Calculated properties

tetragonal K2SnCl6 (P4/mnc), +1.5% uniaxial strain along [001] by rSCAN → conduction-band effective mass 0.65 m_0
AuInS3 (Cc) by AM05 → conduction-band effective mass 0.73 m_0
AlB3N2As2 (Pmm2) by DFT-LDA → conduction-band effective mass 0.43 m_0
ordered MgSe0.25Te0.75 (P-4m2) by r2SCAN meta-GGA → conduction-band effective mass 0.24 m_0
InGaN2 (Cm), -1.5% uniaxial strain along [010], other dimensions held by GLLB-SC → conduction-band effective mass 0.11 m_0
ordered BeSn0.5Si0.5N2 (Ama2) by vdW-DF (remark: doubtful) → conduction-band effective mass 0.43 m_0
AlB5P6 (Cm), +0.8% uniaxial strain along [100] by GFN1-xTB (tight binding) (remark: doubtful) → conduction-band effective mass 0.16 m_0
RbCs2Ge3I9 (P-3m1) by DFT (PBEsol) → conduction-band effective mass 0.10 m_0
ScCu2GaO4 (P-3m1) by DFT (PBE) → conduction-band effective mass 0.46 m_0
Pb3ZrTi2O9 (Pmm2), +2% biaxial strain in the (100) plane, other dimensions held by DFT (PBEsol) (remark: doubtful) → conduction-band effective mass 1.17 m_0
CaCl2-type calcium bromide, -1.2% biaxial strain in the (100) plane by DFT (PBEsol) → conduction-band effective mass 0.79 m_0
LiNbO3-type lithium tantalate, +1% uniaxial strain along [11-20] by DFT-LDA → conduction-band effective mass 0.91 m_0
CuAu-ordered GaP0.5As0.5 (P-4m2), -1.6% biaxial strain in the (001) plane by PBE+D3 → conduction-band effective mass 0.06 m_0
AlBiO3 (R-3c) by DFT (PBE) → conduction-band effective mass 0.47 m_0
ordered OsGe0.25Si0.75 (R3), +1.5% biaxial strain in the (11-20) plane by DFT-LDA (remark: doubtful) → conduction-band effective mass 1.82 m_0
Ca2Sr2Sb2O (Imm2) by DFT (PBE) → conduction-band effective mass 0.22 m_0
rubidium hexafluoroarsenate (R-3), -2.4% uniaxial strain along [0001], other dimensions held by PBE+D3 (remark: doubtful: this method may have relaxed the cell to another structure than the given one) → conduction-band effective mass 1.05 m_0
ordered Ba0.5Ca0.5FCl (R-3m) by DFT-LDA → conduction-band effective mass 0.90 m_0
LaLuO3 (P3m1) by r2SCAN meta-GGA → conduction-band effective mass 1.16 m_0
AlCuCl2Br2 (Cm) by PBE+D3(BJ) → conduction-band effective mass 0.40 m_0
cubic rubidium lead tribromide, at 6 GPa by SCAN → conduction-band effective mass 0.13 m_0
ordered Sn0.25Si0.75O2 (C2) by DFT (PBEsol) → conduction-band effective mass 0.71 m_0
CaPbTi2O6 (Imm2) by rSCAN (remark: doubtful) → conduction-band effective mass 0.91 m_0
TiSiO4 (F-43m), +1.2% shear strain between [110] and [001] by PW91 (remark: doubtful) → conduction-band effective mass 3.77 m_0
gamma-GaSe (R3m), +1.2% biaxial strain in the (0001) plane by r2SCAN meta-GGA → conduction-band effective mass 0.14 m_0; vs experiment: unstrained GaSe (phase not stated): electron mass = 1.6 m_e (along c)
ordered Si2.5Ge0.5N4 (Cc) by DFT-LDA → conduction-band effective mass 0.60 m_0
ordered In0.5Ga0.5P0.5As0.5 (Pmn2_1), -1% biaxial strain in the (001) plane by DFT (PBE) → conduction-band effective mass 0.03 m_0
chalcopyrite NaPN2 (I-42d), -1.6% biaxial strain in the (001) plane by DFT (PBE) → conduction-band effective mass 0.81 m_0
Ge2SiN4 (Cc), +1.5% biaxial strain in the (100) plane by DFT-LDA → conduction-band effective mass 0.31 m_0
ordered Hf0.25Zr0.75O2 (P-4m2) by DFT-LDA → conduction-band effective mass 0.78 m_0
zinc sulphate (F-43m) by DFT-LDA → conduction-band effective mass 0.51 m_0
baddeleyite-type NbNO by DFT (PBE) → conduction-band effective mass 0.98 m_0